| Compound | Symmetry | Case | Method | Remark | Result |
|---|---|---|---|---|---|
| metallic rhodium (Rh) | Fm-3m, No. 225 | O bound to a monovacancy | r²SCAN | not checked against measurements | log10 of the vacancies per host atom needed to trap half of the O (100 °C) -22.0; log10 of the vacancies per host atom needed to trap half of the O (400 °C) -12.6; log10 of the vacancies per host atom needed to trap half of the O (800 °C) -8.3 |
| gaseous WFCl3 | - | name: trichlorofluorotungsten | B2GP-PLYP-D3(BJ)//ωB97X-D3(BJ) | not checked against measurements; spin-contaminated | vertical electron affinity 1.32 eV |
| Al0.67Sc0.33N (wurtzite), Y content 8.33% of cation sites | - | (0001)-oriented film at -1% biaxial strain, single Al28Sc16Y4N48 special quasirandom structure, lowest unconstrained polarization-switching path found for 48 formula units | r2SCAN+rVV10 | - | volume per cation site (at the transition state) 24.26 Å³; c/a ratio (at the transition state) 1.568; calculated band gap (at the transition state) 3.26 eV |
| isolated Al⁰–P⁰ atom pair | - | zero of energy at infinitely separated atoms, lowest electronic state obtained | scalar-relativistic PBE0 | not checked against measurements | interaction energy (1.5 Å apart) 5.586 eV; interaction energy (1.6 Å apart) 2.660 eV; interaction energy (1.8 Å apart) -0.430 eV; interaction energy (2 Å apart) -1.953 eV |